When monoclinic BaLa3Fe4O12 in Cm is calculated with r²SCAN+U, the theoretical density is 6.59 g cm⁻³, the energy relative to competing phases is 21 meV/atom and the electronic DOS g(E_F) is 0.09 per eV per atom.
When rhombohedral FeF4 in R-3 is calculated with GGA-PBE, the theoretical density is 3.02 g cm⁻³, the energy relative to competing phases is 8 meV/atom and the atomization energy per atom is 3.84 eV atom⁻¹.
We ran r²SCAN on cubic K3SbS4 in I-43m and found that its theoretical density is 2.61 g cm⁻³.
We ran optB86b-vdW on Tm(OH)3 in P63/m and found that its theoretical density is 6.36 g cm⁻³ and its energy relative to competing phases is 0 meV/atom. When Tm(OH)3 (P63/m) is measured, the density is 6.28 g/cm³.
We ran r²SCAN on KWF7 in R3 and found that its theoretical density is 4.68 g cm⁻³ and its atomization energy per atom is 4.67 eV atom⁻¹.
When hexagonal GdPdAs in P6_3mc is calculated with r²SCAN, the theoretical density is 9.20 g cm⁻³, the energy relative to competing phases is -8 meV/atom, the atomization energy per atom is 4.93 eV atom⁻¹ and the electronic DOS g(E_F) is 0.17 per eV per atom.
When orthorhombic LiMnSnO4 in Imma is calculated with GGA-PBE, the theoretical density is 4.88 g cm⁻³, the energy relative to competing phases is 38 meV/atom and the atomization energy per atom is 4.76 eV atom⁻¹.
When Fe2SiO5 in I41/amd is calculated with r²SCAN+U, the theoretical density is 4.04 g cm⁻³.